Simulation summary

Task: estimate the optB86b-vdW result for rock-salt ZrN (remark: doubtful: it includes the strain energy of another functional's geometry).
Answer: formation energy -1.99 eV/atom
As measured, ZrN (Fm-3m) has a formation enthalpy of -365.5 kJ/mol, or -1.894 eV/atom (B1).